Calculated properties

Mg$_{4}$TeSe$_{3}$ (Pm$\bar{3}$m, No. 221); r2SCAN+rVV10; formation energy -1.3 eV/atom
BaZrN2 (P4/nmm); HSE06; formation energy -1.4 eV/atom
CoZr4(AsO4)6 (R-3); r2SCAN+U; formation energy -2.3 eV/atom
Ti$_{3}$Hg$_{4}$B$_{4}$ (P$\bar{3}$m1, No. 164); r2SCAN+rVV10; formation energy -0.6 eV/atom
LaYAl$_{2}$O$_{6}$ (Pmn2$_{1}$, No. 31); HSE06; formation energy -3.4 eV/atom
hieratite (K$_{2}$SiF$_{6}$); r2SCAN; formation energy -3.4 eV/atom; vs experimental value: formation enthalpy = -2956 kJ/mol, or -3.4041 eV/atom (298 K)
NaScHf2S6 (C2/m); r2SCAN; formation energy -1.9 eV/atom
PdGe$_{23}$N$_{32}$ (R$\bar{3}$m, No. 166); r2SCANh; formation energy 0.0 eV/atom